Computed values

formula & case & method & remark & result \\
\hline
gaseous GeMe(OH)2 & name: dihydroxo(methyl)germanium & G0W0@ωB97X-D3(BJ)//ωB97X-D3(BJ) & not checked against measurements & binding energy of occupied level 13 counted down from the HOMO, degenerate levels counted once 22.9 eV; binding energy of occupied level 14 counted down from the HOMO, degenerate levels counted once 30.5 eV; binding energy of occupied level 15 counted down from the HOMO, degenerate levels counted once 31.0 eV \\
gaseous Ta(NtBu)Br & name: bromo(tert-butylimido)tantalum & G0W0@ωB97X-D3(BJ)//ωB97X-D3(BJ) & not checked against measurements; a ground state's spin is unsure; spin-contaminated & binding energy of occupied level 13 counted down from the HOMO, degenerate levels counted once 22.9 eV; binding energy of occupied level 14 counted down from the HOMO, degenerate levels counted once 23.6 eV; binding energy of occupied level 15 counted down from the HOMO, degenerate levels counted once 26.7 eV \\
gaseous MoCl5(NHMe2) & name: pentachloro(dimethylamine)molybdenum & G0W0@ωB97X-D3(BJ)//ωB97X-D3(BJ) & not checked against measurements & binding energy of occupied level 13 counted down from the HOMO, degenerate levels counted once 14.0 eV; binding energy of occupied level 14 counted down from the HOMO, degenerate levels counted once 14.3 eV; binding energy of occupied level 15 counted down from the HOMO, degenerate levels counted once 14.3 eV; binding energy of occupied level 16 counted down from the HOMO, degenerate levels counted once 14.9 eV; binding energy of occupied level 17 counted down from the HOMO, degenerate levels counted once 16.3 eV; binding energy of occupied level 18 counted down from the HOMO, degenerate levels counted once 17.0 eV \\
gaseous SiMe3(OtBu) & name: (tert-butoxy)trimethylsilane & G0W0@ωB97X-D3(BJ)//ωB97X-D3(BJ) & - & binding energy of occupied level 13 counted down from the HOMO, degenerate levels counted once 19.0 eV \\
gaseous FeI2 & name: iron diiodide & G0W0@ωB97X-D3(BJ)//ωB97X-D3(BJ) & not checked against measurements & binding energy of occupied level 13 counted down from the HOMO, degenerate levels counted once 20.9 eV; binding energy of occupied level 14 counted down from the HOMO, degenerate levels counted once 21.2 eV \\
gaseous VCl3(NEt2) & name: trichloro(diethylamido)vanadium & G0W0@ωB97X-D3(BJ)//ωB97X-D3(BJ) & not checked against measurements & binding energy of occupied level 13 counted down from the HOMO, degenerate levels counted once 13.1 eV; binding energy of occupied level 14 counted down from the HOMO, degenerate levels counted once 13.1 eV; binding energy of occupied level 15 counted down from the HOMO, degenerate levels counted once 13.7 eV; binding energy of occupied level 16 counted down from the HOMO, degenerate levels counted once 14.0 eV; binding energy of occupied level 17 counted down from the HOMO, degenerate levels counted once 15.0 eV; binding energy of occupied level 18 counted down from the HOMO, degenerate levels counted once 15.6 eV \\
gaseous MoO(OH)2 & name: dihydroxooxomolybdenum & G0W0@ωB97X-D3(BJ)//ωB97X-D3(BJ) & not checked against measurements; a ground state's spin is unsure & binding energy of occupied level 13 counted down from the HOMO, degenerate levels counted once 28.1 eV; binding energy of occupied level 14 counted down from the HOMO, degenerate levels counted once 30.5 eV \\
gaseous nBu & name: butyl radical & G0W0@ωB97X-D3(BJ)//ωB97X-D3(BJ) & not checked against measurements & binding energy of occupied level 13 counted down from the HOMO, degenerate levels counted once 25.4 eV \\
gaseous HfCl3(OtBu) & name: (tert-butoxo)trichlorohafnium & G0W0@ωB97X-D3(BJ)//ωB97X-D3(BJ) & not checked against measurements & binding energy of occupied level 13 counted down from the HOMO, degenerate levels counted once 19.2 eV; binding energy of occupied level 14 counted down from the HOMO, degenerate levels counted once 23.0 eV; binding energy of occupied level 15 counted down from the HOMO, degenerate levels counted once 24.4 eV; binding energy of occupied level 16 counted down from the HOMO, degenerate levels counted once 24.8 eV; binding energy of occupied level 17 counted down from the HOMO, degenerate levels counted once 25.2 eV; binding energy of occupied level 18 counted down from the HOMO, degenerate levels counted once 30.8 eV \\
gaseous MoI2 & name: molybdenum diiodide & G0W0@ωB97X-D3(BJ)//ωB97X-D3(BJ) & not checked against measurements & binding energy of occupied level 13 counted down from the HOMO, degenerate levels counted once 11.9 eV; binding energy of occupied level 14 counted down from the HOMO, degenerate levels counted once 20.7 eV \\
gaseous Rh(iPr-amd)(C2H4) & name: (N,N'-diisopropylacetamidinato)(ethylene)rhodium & G0W0@ωB97X-D3(BJ)//ωB97X-D3(BJ) & not checked against measurements & binding energy of occupied level 13 counted down from the HOMO, degenerate levels counted once 13.6 eV; binding energy of occupied level 14 counted down from the HOMO, degenerate levels counted once 13.6 eV; binding energy of occupied level 15 counted down from the HOMO, degenerate levels counted once 14.2 eV; binding energy of occupied level 16 counted down from the HOMO, degenerate levels counted once 14.2 eV; binding energy of occupied level 17 counted down from the HOMO, degenerate levels counted once 14.6 eV; binding energy of occupied level 18 counted down from the HOMO, degenerate levels counted once 15.1 eV \\
gaseous FeI(CO)3 & name: tricarbonyliodoiron & G0W0@ωB97X-D3(BJ)//ωB97X-D3(BJ) & not checked against measurements; a ground state's spin is unsure & binding energy of occupied level 13 counted down from the HOMO, degenerate levels counted once 10.4 eV; binding energy of occupied level 14 counted down from the HOMO, degenerate levels counted once 15.3 eV; binding energy of occupied level 15 counted down from the HOMO, degenerate levels counted once 15.5 eV; binding energy of occupied level 16 counted down from the HOMO, degenerate levels counted once 16.6 eV; binding energy of occupied level 17 counted down from the HOMO, degenerate levels counted once 16.9 eV; binding energy of occupied level 18 counted down from the HOMO, degenerate levels counted once 17.2 eV \\
gaseous SiFCl2 & name: dichlorofluorosilyl radical & G0W0@ωB97X-D3(BJ)//ωB97X-D3(BJ) & not checked against measurements & binding energy of occupied level 13 counted down from the HOMO, degenerate levels counted once 25.8 eV; binding energy of occupied level 14 counted down from the HOMO, degenerate levels counted once 26.5 eV; binding energy of occupied level 15 counted down from the HOMO, degenerate levels counted once 37.8 eV \\
gaseous RuO2Br2 & name: dibromodioxoruthenium & G0W0@ωB97X-D3(BJ)//ωB97X-D3(BJ) & not checked against measurements & binding energy of occupied level 13 counted down from the HOMO, degenerate levels counted once 24.5 eV; binding energy of occupied level 14 counted down from the HOMO, degenerate levels counted once 29.5 eV; binding energy of occupied level 15 counted down from the HOMO, degenerate levels counted once 30.4 eV \\
gaseous Pt(MeCp)Me2(NH2) & name: amidodimethyl(methylcyclopentadienyl)platinum & G0W0@ωB97X-D3(BJ)//ωB97X-D3(BJ) & not checked against measurements & binding energy of occupied level 13 counted down from the HOMO, degenerate levels counted once 14.2 eV; binding energy of occupied level 14 counted down from the HOMO, degenerate levels counted once 14.7 eV; binding energy of occupied level 15 counted down from the HOMO, degenerate levels counted once 14.8 eV; binding energy of occupied level 16 counted down from the HOMO, degenerate levels counted once 15.1 eV; binding energy of occupied level 17 counted down from the HOMO, degenerate levels counted once 17.0 eV; binding energy of occupied level 18 counted down from the HOMO, degenerate levels counted once 18.0 eV \\
gaseous SnH(OMe)2 & name: hydridodimethoxotin & G0W0@ωB97X-D3(BJ)//ωB97X-D3(BJ) & not checked against measurements & binding energy of occupied level 13 counted down from the HOMO, degenerate levels counted once 15.7 eV; binding energy of occupied level 14 counted down from the HOMO, degenerate levels counted once 17.1 eV; binding energy of occupied level 15 counted down from the HOMO, degenerate levels counted once 22.0 eV; binding energy of occupied level 16 counted down from the HOMO, degenerate levels counted once 30.0 eV; binding energy of occupied level 17 counted down from the HOMO, degenerate levels counted once 30.4 eV \\